Simulation summary

| crystal | space group | method | result | experiment |
|---|---|---|---|---|
| RbNa2CrO4 | I-42m | r2SCAN+U | density 3.31 g/cm^3; energy above the convex hull of competing phases 6 meV per atom | - |
| CuMn4P4Rb3 | I4/mmm, #139 | DFT (r2SCAN) | largest atom-resolved magnetic moment 3.91 Bohr magnetons; saturation magnetization 0.00 T; energy of the lowest non-ferromagnetic order relative to the ferromagnetic state -448 meV per magnetic atom | - |
| B3 zinc oxide | - | r2SCANh | calculated smallest direct gap 2.03 eV; density 5.76 g/cm^3; energy above the convex hull of competing phases 10 meV per atom | band gap 3.27 eV (zinc blende); ZnO (phase not stated): density 5606 kg/m³ (hexagonal) |
| AlSiZr4 | P4/mcc, #124 | DFT (r2SCAN) | atomic volume 20 Å3/atom | - |
| Cl6KMoV | P3, #143 | r2SCAN+U+rVV10 | density 2.64 g/cm^3; energy above the convex hull of competing phases 42 meV per atom | - |
| RaMo3Sb3 | P63/m | DFT (r2SCAN) | magnetization M 0.0 Bohr magnetons per atom | - |
| Ce2Ni3Zn14 | R-3m, #166 | DFT (r2SCAN) | heat of formation -0.3 eV per atom | - |
| bowieite (rhodium(III) sulfide) | - | DFT (r2SCAN) | heat of formation -0.6 eV per atom | formation enthalpy -262.8 kJ/mol (298 K) |
| SbCl5 (antimony pentachloride) | P63/mmc, #194 | r2SCAN, on the structure from r2SCAN+D4, of the electrons alone | refractive index from the r2SCAN meta-GGA 1.691; r2SCAN birefringence 0.088 | - |
| AsHSrZn | P3m1, #156 | hybrid DFT (HSE06) | calculated E_gap 2.1 eV | - |
| BaGaSn | P63mc, #186 | DFT (r2SCAN) | calculated E_gap 0.0 eV | - |
| Al3F13Rb2Tl2 | C2/m, #12 | r2SCAN+rVV10 | density 5.07 g/cm^3; energy above the convex hull of competing phases 30 meV per atom; cohesive energy E_c 4.83 eV per atom | - |